First-principles data

When H_i in a-In-Ga-Zn-O (In:Ga:Zn = 2:2:1) (168-atom supercell, sample 4, EF at the CBM, referenced to ½H2) is calculated with HSE06 (relaxed in HSE06) (remark: a learned potential made the glass; the activation energy is too high, to judge by measurements), the combined formation (lowest) and long-range migration energy, E_f + Eb, in the +1 charge state is 0.46 eV.